Computed values

Task: estimate the PBEsol result for fcc Cu Σ5(310)[001] STGB (Mg on a host site at the boundary) (one Mg per 0.20 nm² of grain boundary, 0 K tensile test along the boundary normal without Poisson contraction, 40-site bicrystal, smallest width 3.6 Å, boundary separation 12 Å, strain referenced to the pristine bicrystal length, tensile positive).
Answer: normal stress (at 0% strain) -2.3 GPa, normal stress (at 3% strain) 3.2 GPa, normal stress (at 6% strain) 7.5 GPa, normal stress (at 9% strain) 11.3 GPa, normal stress (at 12% strain) 14.1 GPa and normal stress (at 15% strain) 15.7 GPa